Simulation summary

PBE+D3(BJ) predicts that CdSnO<sub>2</sub> (P4/nmm, #129) (fixed MgSnO<sub>2</sub> cell) has a calculated smallest direct gap of 0.861 eV.